- Mo₂WSe₆ (P6̄m2), -3% (0001) biaxial strain: r2SCAN+D3(BJ) electron effective mass 0.49 m_e